Simulation summary

Calculations on Y2RhSi2 (yttrium rhodium silicide) in P4/mbm with r²SCAN yield a 4d-projected local density of states at the Fermi level per eV per yttrium atom of 0.71, a 4d-projected local density of states at the Fermi level per eV per rhodium atom of 0.34 and a 3p-projected local density of states at the Fermi level per eV per silicon atom of 0.15.